Simulation summary

compound; symmetry; system; theory; result
Heusler FeCo2Ga; -; Al_Fe, 1 in 8; DFT (r2SCAN); "density of states within about 0.4 eV of the Fermi level 0.500 states/eV per atom; spin polarisation near the Fermi level -21.45 %; net spin moment of the cell 36.94 μB; largest spin moment on one atom 2.974 μB"
HfZr5Ga2O2; Amm2; -; HSEsol+SOC; density of states within about 0.4 eV of the Fermi level 0.415 states/eV per atom
Ru7Rh2Ni; P3m1; Pt_Rh (next to 6 Rh and 6 Ru), 25% Pt; DFT (PBEsol); density of states within about 0.4 eV of the Fermi level 1.031 states/eV per atom
Ba3LaAg4; P4/mmm; neutral La_i, 32-atom cell; HSEsol; density of states within about 0.4 eV of the Fermi level 0.699 states/eV per atom
PtTa2S2Se4; -; P_Se (3-fold site) in a sheet, 8.33% P; DFT (PBEsol); density of states within about 0.4 eV of the Fermi level 0.228 states/eV per atom
L12 TiPd3; Pm-3m; As_Pd, 1 in 24; r2SCAN+rVV10; density of states within about 0.4 eV of the Fermi level 0.846 states/eV per atom
Zr2Al2Si2C5; R-3m; -; hybrid DFT (HSE06); "density of states within about 0.4 eV of the Fermi level 0.101 states/eV per atom; shear modulus (Hill average) 147.4 GPa; Young's modulus (Hill average) 356.6 GPa; elastic constant C11 427.4 GPa; elastic constant C12 145.6 GPa; elastic constant C13 100.5 GPa"
Pd3ZnIn2; P4/mmm; -; DFT (PBEsol); density of states within about 0.4 eV of the Fermi level 0.376 states/eV per atom